Calculations on monoclinic KBaBO3 (C2/m) with r2SCAN yield a shear modulus of 24 GPa and a Young's modulus of elasticity of 66 GPa.

With r2SCAN, we obtain for La3Zn3Ge2SbO14 (P3) an electronic dielectric permittivity ε_el (r2SCAN meta-GGA) of 3.76.

Calculations on monoclinic CaLaGa3S7 (P2_1) with r²SCAN+rVV10 yield a shear modulus of 24 GPa and a Young's modulus of elasticity of 62 GPa.

Calculations on the (21-31) surface of hexagonal ScFe3Si2 (P6/mmm) with r2SCAN yield an E_vac − E_F of 4.06 eV.

Calculations on tetragonal CdZn4S5 (I-4) with r2SCAN yield a formation energy from the elements of -0.94 eV per atom.

With Boltzmann equation in r²SCAN+rVV10, with Cs's mass set to 1, we obtain for orthorhombic Cs2Zn3SnP4 (C222) (temperature: 300, mass of: Cs, mass: 1.0) an average lattice thermal conductivity at 300 K (BTE, r2SCAN) with the atomic mass of one element changed of 3.00 W/m·K, a lattice thermal conductivity along the most conductive direction at 300 K (BTE, r2SCAN, atomic mass of one element changed) of 3.45 W/m·K, a lattice thermal conductivity along the least conductive direction at 300 K (BTE, r2SCAN, one element's atomic mass modified) of 2.24 W/m·K, a r2SCAN-BTE phonon thermal conductivity anisotropy factor (highest/lowest direction) at 300 K after changing the atomic mass of one element of 1.54, a mean phonon thermal conductivity of the isotopically pure crystal at 300 K from the Boltzmann transport equation in r2SCAN, with the mass of one element altered of 3.03 W/m·K and a mean phonon Γ/ω at 300 K (r2SCAN BTE, atomic mass of one species altered) of 4.20 %.

Calculations on orthorhombic Ca2HfO4 (Pbam) (temperature: 300) with HSE06 yield a largest eigenvalue of the κ_l tensor at 300 K (HSE06 + BTE) of 13.97 W/m·K, an orientation-averaged phonon thermal conductivity at 300 K excluding phonon-isotope scattering (BTE with the HSE06 hybrid functional) of 8.74 W/m·K, a relative weight of the four-phonon channel in the scattering of phonons that carry heat, from HSE06-based Boltzmann transport at 300 K of 5.7 %, a phonon mean free path at which the normalized cumulative κ_L reaches 0.5 (BTE with HSE06, T = 300 K) of 23.3 nm, an a-axis lattice thermal conductivity at 300 K (BTE, HSE06) of 6.22 W/m·K and a b-axis lattice thermal conductivity at 300 K (HSE06, phonon BTE) of 5.82 W/m·K.

Calculations on monoclinic Sc2Zr3Ge4 (P2_1/c) with r2SCAN yield a formation energy from the elements of -0.90 eV per atom.

With r2SCAN, we obtain for the (103) surface of Sr2NiTaO6 (I4/m) a specific surface energy of 1.22 J m⁻².

Calculations on Sc5Ni2Bi (I4/mcm) with r2SCAN yield a ρ of 5.53 g/cc, a ΔE vs. competing phases of 18 meV atom⁻¹, a cohesive energy per atom of 4.44 eV per atom and a total DOS at the Fermi energy of 0.88 per eV per atom.

Calculations on monoclinic Mn2GaGe (P2_1) with r2SCAN yield a shear modulus of 41 GPa and a Young's modulus of elasticity of 105 GPa.

With a switching path (energies and Berry phases in r²SCAN), we obtain for MgZn4S5 (P3m1) an ideal switching field of 48.0 MV/cm.

With r2SCAN, we obtain for orthorhombic YNi4Ge2 (Pnma) a formation energy from the elements of -0.45 eV per atom.

With r²SCAN+rVV10, we obtain for the (211) surface of cubic K3AsSe3 (P2_13) a specific surface energy of 0.36 J m⁻².

With r²SCAN+rVV10, we obtain for Ga5As3Te2Se (Pmm2) a ρ of 5.41 g/cc and a cohesive energy per atom of 3.36 eV per atom.

With r2SCAN, we obtain for LiNbO3-type MgTiO3 (R3c) a r2SCAN phonon thermal conductivity in the a direction at 300 K from Boltzmann transport theory of 12.72 W/m·K, a lattice contribution to the thermal conductivity along b at 300 K (Boltzmann transport, r2SCAN meta-GGA) of 12.72 W/m·K, a c-axis phonon thermal conductivity κ_ph at T = 300 K (Boltzmann transport equation, r²SCAN meta-GGA) of 12.17 W/m·K, a MFP below which phonons contribute 50% of κ_lat at 300 K (r²SCAN, BTE) of 31.1 nm, a r2SCAN-BTE orientationally averaged lattice thermal conductivity at 300 K in the isotopically pure limit of 12.70 W/m·K and a Γ_4ph/Γ_total of heat-carrying phonons at 300 K (r2SCAN, BTE) of 4.0 %. When MgTiO3 (R-3) is measured, the thermal conductivity is 6.7 W/(m K) (ceramic, 298 K, 1.7% porosity) and the thermal conductivity is 7.53 W/(m K) (commercial dielectric ceramic grade).